Computed values

## methylated amorphous SiO2 (a model of SiOCH), with 2.8 Si-CH3 and 1.4 OH per nm², 1-hexyne adsorbed, 1.45 nm² cell
ωB97M-V//r²SCAN+rVV10 results
remark: not checked against measurements; one patch of a glass that a learned potential made; the slab may have a lower form
energy of molecular adsorption, with negative values meaning bound: -0.82 eV

## a-Si3N4 with an areal density of 4.3 per nm² for NH2 and 4.3 per nm² for NH, tetrakis(dimethylamido)hafnium adsorbed on a full inhibitor layer of butanoic acid (bound by nPrCOOH + NH2* → C4H7O2* + NH3; 4.3 per nm²), less one molecule per cell,, A = 1.16 nm² per cell
rev-vdW-DF2//r²SCAN+rVV10 results
remark: not checked against measurements; one patch of a glass that a learned potential made; the slab has a lower form
energy of molecular adsorption, with negative values meaning bound: -0.67 eV

## amorphous TiO2 with 4.1 OH per nm², H2O adsorbed on a full inhibitor layer of trimethoxy(propyl)silane (bound by Si(nPr)(OMe)3 + H* → SiC5H13O2* + CH4O; 2.0 per nm²), 1.46 nm² cell
optB88-vdW//r²SCAN+rVV10 results
remark: r2SCAN+rVV10 missed its lab check on layers' densities and losses; one patch of a glass that a learned potential made; the reference surface relaxed to a lower form
energy of molecular adsorption, with negative values meaning bound: -0.84 eV

## amorphous HfO2 with 6.7 OH/nm², (cyclopentadienyl)tris(dimethylamido)hafnium adsorbed on a full inhibitor layer of ethanethiol (bound by EtSH + OH* → C2H5S* + H2O; 3.3 per nm²), A = 1.19 nm² per cell
r²SCAN+rVV10 results
remark: not checked against measurements; one patch of a glass that a learned potential made
energy of molecular adsorption, with negative values meaning bound: -0.89 eV

## Ru(0001) with O adatoms occupying 25% of the hcp hollow sites in a (2×2) array, MoF6 adsorbed, A = 1.01 nm² per cell
rev-vdW-DF2//r²SCAN+rVV10 results
remark: not checked against measurements
energy of molecular adsorption, with negative values meaning bound: -0.66 eV

## W (110), bare, dichlorobis(cyclopentadienyl)hafnium adsorbed on a full inhibitor layer of aniline (bound by aniline → C6H6N* + ½ H2; 2.0 per nm²), less one molecule per cell,, A = 1.48 nm² per cell
optB88-vdW//r²SCAN+rVV10 results
remark: not checked against measurements
energy of molecular adsorption, with negative values meaning bound: -1.41 eV

## clean TiN(100), tetrakis(dimethylamido)hafnium adsorbed, A = 1.16 nm² per cell
rev-vdW-DF2//r²SCAN+rVV10 results
remark: not checked against measurements
energy of molecular adsorption, with negative values meaning bound: -2.52 eV

## Cu (111), bare, dicarbonyl(cyclopentadienyl)(ethyl)ruthenium adsorbed, A = 0.88 nm² per cell
r²SCAN+rVV10 results
energy of molecular adsorption, with negative values meaning bound: -0.85 eV

## amorphous Ta2O5 with 4.7 OH per nm², methoxo(methyl)bis(methylcyclopentadienyl)hafnium adsorbed, 1.27 nm² cell
HSE06-D3(BJ)//r²SCAN+rVV10 results
remark: not checked against measurements; one patch of a glass that a learned potential made; the adsorbed molecule has a nearly broken bond; the slab has a lower form
energy of molecular adsorption, with negative values meaning bound: -2.12 eV

## amorphous Al2O3 with 7.2 OH per nm², isopropoxodimethylaluminium adsorbed on a full inhibitor layer of acetic acid (bound by AcOH + OH* → C2H3O2* + H2O; 5.4 per nm²), less one molecule per cell,, 1.11 nm² cell
rev-vdW-DF2//r²SCAN+rVV10 results
remark: not checked against measurements; one patch of a glass that a learned potential made; the reference layer relaxed to a lower form; the slab has a lower form
energy of molecular adsorption, with negative values meaning bound: -1.40 eV

## bare Mo(110), MoCl5 adsorbed on a full inhibitor layer of trichloro(propyl)silane (bound by Si(nPr)Cl3 → SiC3H7* + 3 Cl*; 2.0 per nm²), 1.54 nm² cell
optB88-vdW//r²SCAN+rVV10 results
remark: not checked against measurements; the inhibitors move aside, over an unknown barrier
energy of molecular adsorption, with negative values meaning bound: -1.85 eV

## hydroxylated monoclinic ZrO2 (-111) surface with a bridging OH density of 4.5 nm⁻², tetrakis(dimethylamido)hafnium adsorbed on a full inhibitor layer of (dimethylamino)trimethylsilane (bound by SiMe3(NMe2) + H* → SiC3H9* + C2H7N; 3.0 per nm²), less one molecule per cell,, A = 1.33 nm² per cell
r²SCAN+rVV10 results
remark: not checked against measurements; includes a rearrangement of the surface
energy of molecular adsorption, with negative values meaning bound: -0.87 eV